Hf1 O2 [P2<sub>1</sub>/c, #14], monoclinic baddeleyite, a < b < c, β = 100°, under uniaxial compressive stress along [001]; r2SCAN; compressive load per unit instantaneous area at 12% axial shortening: 20.1 GPa; compressive load per unit instantaneous area at 14% axial shortening: 21.4 GPa; compressive load per unit instantaneous area at 16% axial shortening: 27.2 GPa; compressive load per unit instantaneous area at 16.5% axial shortening: 29.5 GPa; compressive load per unit instantaneous area at 17% axial shortening: 32.0 GPa; compressive load per unit instantaneous area at 18% axial shortening: 37.5 GPa
C [Fd-3m, #227], compressed along the [110] axis, cell otherwise free to relax; RPBE; compressive load per unit instantaneous area at 0.8% axial shortening: 9.04 GPa; compressive load per unit instantaneous area at 2% axial shortening: 23.5 GPa; compressive load per unit instantaneous area at 4% axial shortening: 50.1 GPa; compressive load per unit instantaneous area at 6% axial shortening: 79.9 GPa; compressive load per unit instantaneous area at 8% axial shortening: 113.3 GPa; compressive load per unit instantaneous area at 10% axial shortening: 150.4 GPa